Calculations on the (010) facet of orthorhombic TiVO₄ in Imm2 (film thickness 7.5 Å) with GGA-PBEsol yield a net magnetization of 0.14 μ_B/atom.

With r²SCAN, we obtain for a slab cut parallel to the (100) plane of Hf₂IrCo₂ (around 10 Å in thickness, indices relative to the ordered structure's axes, outermost Co exchanged for Fe) a net magnetization of 0.48 μ_B/atom.